Formula  Symmetry  System  Theory  Remark  Tensile Cauchy stress σ at a strain of 10.8% [GPa]  Tensile Cauchy stress σ at a strain of 12.5% [GPa]
Ru (ruthenium)  P6_3/mmc, No. 194  periodically ordered alloy containing 1 Se_Ru per 16 Ru lattice sites, neutral Ru15Se cell of symmetry Pm, in tension along [0001], other stresses relaxed  GGA-PBEsol  the cell distorts with no load, and only one orientation of that was followed  31.6  30.6